First-principles data

- W3Cr5 (Amm2): GGA-PBEsol average formation energy E_f for a vacancy set 2.69 eV
- rock-salt magnesium sulfide: GW (G0W0 from r2SCAN) computed band gap 4.8 eV